r²SCAN predicts that barium calcium magnesium telluride (BaCaMgTe3) in Pnma, #62 has a shear modulus G of 17 GPa and a Young's modulus of 41 GPa.

GGA-PBEsol predicts that Mg5Sn3(CN2)2N6 in R-3m, #166 has a formation energy per atom of -0.49 eV per atom.